DFT results

compound	space group	theory	density [g/cm³]	energy above competing phases [meV/atom]	cohesive energy [eV/atom]
AsOCl	P21	r2SCAN	2.95	-11	3.43